Within r²SCAN with spin–orbit coupling, electrons as charge carriers in orthorhombic GaNbO4 in Pnc2 is found to have a Seebeck coefficient S at T = 600 K and doping concentration 1e+18 cm⁻³ of -845 μV/K, a Seebeck coefficient S at T = 600 K and doping concentration 1e+19 cm⁻³ of -646 μV/K, a Seebeck coefficient S at T = 600 K and doping concentration 1e+20 cm⁻³ of -448 μV/K and a Seebeck coefficient S at T = 600 K and doping concentration 1e+21 cm⁻³ of -252 μV/K.